Within r2SCAN, orthorhombic titanium aluminum oxide (TiAlO3) in Pnma, No. 62 is found to have a ΔE$_f$ of -3.17 eV atom⁻¹. AuBiTe in C2/c (+0.8% isotropic strain within the (001) plane) was studied in PBEsol0, where its theoretical band gap equals 0.89 eV. Within PET-OMat-S (machine-learned potential), Mg$_2$GeSiN$_4$ in I$\bar{4}$2m is found to have a VRH shear modulus G of 95.41 GPa, a Hill Young's modulus E$_H$ of 238.7 GPa, a C$_{11}$ of 231.7 GPa, a C$_{12}$ of 142.7 GPa, a C$_{13}$ of 102.1 GPa and a C$_{33}$ of 281.7 GPa. Pt$_2$NiCuAl$_6$ in Amm2 was studied in LDA (remark: doubtful: it includes the strain energy of another functional's geometry), where its ΔE$_f$ equals -0.59 eV atom⁻¹. Within r2SCAN, Ca$_2$Zn$_3$S$_3$Te$_2$ in R3m is found to have a ΔE$_f$ of -1.21 eV atom⁻¹. Within LDA, tetragonal YSi$_2$ is found to have a bulk modulus of 101 GPa. Mg2Ta3O8 in C2/m was studied in HSE06 (remark: doubtful: a missing or small moment may come from starting with too little spin, or none), where its near-Fermi-level density of states (DOS, window half-width ≈ 0.4 eV) equals 0.117 states/eV per atom. Within TPSS, Bi12HfO20 in I23 is found to have an electron effective mass m* of 0.54 m_e.